Computed values

compound, symmetry, system, method, result
Al3Cu8Ni, #5, "Cu-site Au (site 5 of 5), 1 of 32 replaced", HSE12s, density of states within about 0.4 eV of the Fermi level 0.259 states/eV per atom
Ni2FeMgC, #123, -, SevenNet-l3i5 (machine-learned potential), shear modulus (Hill average) 57.39 GPa; Young's modulus (Hill average) 152.6 GPa; elastic constant C11 271.1 GPa; elastic constant C12 57.39 GPa; elastic constant C13 88.55 GPa; elastic constant C33 352.0 GPa